[r2SCAN-D4//ωB97X-D3(BJ)] gas-phase dissociative electron attachment e⁻ + ZnMe(dmp) → Zn(dmp)⁻ (rearranged) + CH3, dmp: 3-dimethylaminopropyl (remark: not checked against measurements): thermodynamic threshold energy at 0 K = 2.52 eV